Simulation summary

formula	system	functional	S-Ni bond distance at the defect in the 64-site cell with one k-point [Å]	net integrated spin magnetization [Bohr magnetons]
Si (silicon)	Ni interstitial defect adjacent to S at a substitutional site, Cs-symmetric defect, net charge 0	r2SCAN meta-GGA	2.179	0